Simulation summary

Si₀.₅Ge₀.₅(100)-(2×1) with one H on each dimer atom, then O added at 13.1 per nm², recoil ejection of SiO from the surface, recoil of 22.4 eV along the outward normal given to the entire SiO group with the ligands it shares with neighbours, 3 Si–O and 1 O–Si surface bonds, Si 4.83 Å beneath the top atom, cell area 1.22 nm², 0 K, one trajectory / r²SCAN molecular dynamics / kinetic energy of the SiO along the normal (at 224.56 fs) 0.53 eV